amorphous SiO2 surface with an OH density of 4.1 nm⁻², reaction O-[C3H9Si]* + HfCl4 → O-HfCl3* + [C3H9Si]Cl at a full inhibitor layer of (dimethylamino)trimethylsilane (bound by SiMe3(NMe2) + H* → SiC3H9* + C2H7N; 2.8 per nm²), in-plane cell area 1.45 nm², pressure of the gas 10 Pa / transition-state theory on ωB97M-V//r2SCAN+rVV10 (remark: not checked against measurements; one patch of a glass that a learned potential made; the slab has a lower form; with estimated vibrations) / log10(r_net / s⁻¹) per site at 150 °C, competing reactions neglected: -8.7 / log10(r_net / s⁻¹) per site at 250 °C, competing reactions neglected: -7.2 / log10(r_net / s⁻¹) per site at 350 °C, competing reactions neglected: -6.2